Computed values

aqueous oxidation of the Si-H bond of Si(OSiH3)(SiH3)2-H (a cluster model of silicon's native oxide) by HO2⁻, 3 further explicit waters, etchant at 1 mol/L, multistep oxidation by r2SCAN-D4/SMD//B3LYP-D4 (remark: this method missed its lab check; no saddle was found, so a constrained structure stands in for it) -> ΔG‡(TS1) vs. separated reactants (Si–O formation, 25 °C) 22.7 kJ/mol
Zr2Cd (I4/mmm, no. 139), r2SCAN structure by r2SCAN with spin–orbit coupling + Boltzmann transport with a constant mean free path (remark: not checked against measurements) -> orbital magnetoresistance with the field perpendicular to the current (three-axis average, field × mean free path = 100 T nm) 1.4 %, orbital magnetoresistance with the field perpendicular to the current (three-axis average, field × mean free path = 1000 T nm) 55 %, orbital LMR at B × MFP = 100 T nm (mean of three axes) 0.70 %, orbital LMR at B × MFP = 1000 T nm (mean of three axes) 17 %
gaseous CaBr2, name: calcium dibromide by ωB97X-D3(BJ) -> harmonic wavenumber of normal mode 1 of 4 in order of increasing frequency 34 cm⁻¹, harmonic wavenumber of normal mode 2 of 4 in order of increasing frequency 37 cm⁻¹, harmonic wavenumber of normal mode 3 of 4 in order of increasing frequency 183 cm⁻¹, harmonic wavenumber of normal mode 4 of 4 in order of increasing frequency 377 cm⁻¹
non-crystalline In–Ga–Zn oxide with [In]:[Ga]:[Zn] = 10:1:1, O atom (bonded to 4 In; 2.90 Å from the defect) at interstitial H (charge -1; as a hydroxyl; nearest metals In at 2.6 Å, Zn at 2.6 Å, In at 2.7 Å, In at 2.8 Å and Zn at 2.9 Å) by HSE06 on r2SCAN geometries (remark: such values missed their lab check; a learned potential made the glass; it may ionize in a larger cell; metals trap two of the electrons, and in HSE06 such forms are almost never as stable as charge +1) -> ¹⁷O quadrupole coupling C_Q (eQV_zz/h) 4.11 MHz
the reaction CH3CCHCCH2* → CH3CCHCCH* + H* on Co/Si-terminated CoSi(100) by r2SCAN+rVV10//rev-vdW-DF2 (remark: the same calculation in rev-vdW-DF2 missed its lab check; the slab's lower magnetic state isn't used) -> energy barrier for the surface reaction from the adsorbed initial state 0.31 eV
amorphous In-Ga-Zn oxide (In:Ga:Zn = 1:1:4), Zn atom (neighbours O at 1.86, 1.96 and 2.13 Å; H at 1.67 Å; nearest metal Ga at 2.68 Å; 1.67 Å from the defect) at interstitial H (charge 0; as H on metal; nearest metals Zn at 1.7 Å, Zn at 1.7 Å, Zn at 3.3 Å, Ga at 3.4 Å and In at 3.5 Å) by LAK on r2SCAN geometries (remark: a learned potential made the glass; the structure isn't a minimum in HSE06; the isotropic part lacks core polarization; this form is never the stable one in HSE06) -> Fermi contact term a_iso for ⁶⁷Zn -8.8 MHz, principal value of A(⁶⁷Zn) with the smallest magnitude 7.7 MHz, intermediate-magnitude ⁶⁷Zn A-tensor principal component -12.2 MHz, principal value of A(⁶⁷Zn) with the largest magnitude -22.0 MHz
interstitial-type O defect in an electrode/dielectric/electrode stack of Pt(111) and amorphous ZrO2, 1.1 Å from the electrode's outer plane at interface 1, 9.9×10¹³ per cm² by HSE06 hybrid DFT (remark: one site in one model; run without spin; not checked against measurements) -> E^f at EF of the metal electrode, vs. O2 molecules -1.39 eV
amorphous InGaZnO4 of low density (5.53 g/cm³), Ga atom (neighbours O at 1.83, 1.87 and 1.88 Å; H at 1.66 Å; nearest metal Ga at 2.95 Å; 1.66 Å from the defect) at an O vacancy holding one H (charge 0; as H on metal; the missing O was bonded to 1 In, 1 Ga and 2 Zn; nearest metals Ga at 1.9 Å, Zn at 2.0 Å, In at 2.2 Å, Zn at 2.7 Å and Ga at 3.5 Å) by HSE06 on r2SCAN geometries (remark: a learned potential made the glass; it may ionize in a larger cell; this form is never the stable one in HSE06) -> atomic s spin population ρs in the PAW sphere 0.006 electrons, p spin population ρp inside the atom's PAW sphere 0.008 electrons, spin-up minus spin-down d occupation in the atom's PAW sphere 0.002 electrons
Ru(0001) with 6.0×10¹⁴ cm⁻² Cl adsorbed on the terrace, etch step *RuCl2 + *Cl → RuCl3(g) (the Ru is an adatom, and takes Cl from the terrace), 1.01 nm² cell by rev-vdW-DF2//r2SCAN+rVV10 (remark: not checked against measurements) -> reaction energy to the adsorbed product in its lowest form found -0.21 eV
isolated system of one neutral boron atom and one neutral arsenic atom, lowest electronic state found, spin-unrestricted by scalar-relativistic r2SCAN -> net unpaired electron count at an internuclear distance of 0.9 Å 0.00, net unpaired electron count at an internuclear distance of 1 Å 0.00, net unpaired electron count at an internuclear distance of 1.1 Å 0.00, net unpaired electron count at an internuclear distance of 1.2 Å 0.00, net unpaired electron count at an internuclear distance of 1.3 Å 0.00, net unpaired electron count at an internuclear distance of 1.4 Å 0.00
amorphous SiCN:H with a hydrogen content of 39 at.% (simulation cell Si36N22C28H54), one CO2 molecule, at one cell's lowest site, centred 2.13 Å from the nearest atom of the undisturbed glass, closest contact C to H 2.25 Å by r2SCAN+rVV10 (remark: not checked against measurements; the glass is a bond-switching model; for the intact gas, which may also react with the glass) -> gas insertion energy E_ins (w.r.t. the free gas, negative for binding) -0.39 eV, vibrational zero-point contribution to the solution energy E_sol 0.03 eV
monoclinic ZrO2 (P21/c, no. 14), Zn-for-Zr substitution (Zn_Zr), charge -2, atom: Zr with 7 O at 1.98 to 2.31 Å, 3.8 Å from the defect by r2SCAN ΔSCF (remark: such values missed their lab check, which had only other elements) -> Zr 3d core-electron binding energy shift (ΔCEBE) relative to the pristine lattice -0.51 eV, Zr 3d initial-state CLS vs. defect-free bulk -0.51 eV, final-state relaxation contribution to the Zr 3d BE shift from the perfect-lattice value 0.00 eV